At the r2SCAN level, Co3FePd2 in No. 164 shows a formation energy of 0.05 eV atom⁻¹.

According to PBEsol, ordered HfS0.5Te1.5 in No. 164 (remark: doubtful: it includes the strain energy of another functional's geometry) has a formation energy of -0.99 eV atom⁻¹.